Formula	Space group	System	Theory	Calculated HOMO-LUMO gap [eV]
In3Se2S	C2/m	substitutional germanium impurity at the indium site (site 3 of 3), 1 in every 18 substituted	rVV10	0.000